[vdW-DF-cx] AgAu3O10Ru2 (Pmm2): DOS within ~0.4 eV of EF = 0.236 states/eV per atom
[DFT-PBEsol] CuPd3Y4 (Pmm2), point defect Pd_Cu^×, simulation box of 32 atoms: DOS within ~0.4 eV of EF = 0.665 states/eV per atom
[r²SCAN+SOC] palladium silicide (P31m): DOS within ~0.4 eV of EF = 0.202 states/eV per atom
[OFR2] CaMg5Sc4 (P4/mmm), point defect Ca_Mg^× (site 3 of 3), simulation box of 40 atoms: DOS within ~0.4 eV of EF = 1.036 states/eV per atom